{"compound": "C2H6 adsorbed on dried amorphous SiO2, with strained, exposed Si and 1.4 free OH per nm²", "system": "coverage 0.69 per nm², intact", "method": "r²SCAN+rVV10", "remark": "this method missed its lab check; one small patch, and a learned potential made the glass; the surface is metastable, as it has a lower form", "adsorption energy (negative if bound) [eV]": -0.34}